Q: What does r²SCAN give for tetragonal AuMnPd14 (P4/mmm, #123)?
A: The magnitude of the Au quadrupole coupling constant is 26.1 MHz and the position of the highest-frequency peak in the gold NQR spectrum is 13.1 MHz.

Task: estimate the r2SCAN + SOC result for hexagonal C2GaMn2Ti (P63/mmc, #194).
Answer: MAE/V 0.014 MJ/m³ and magnetocrystalline energy 0.0028 meV per magnetic atom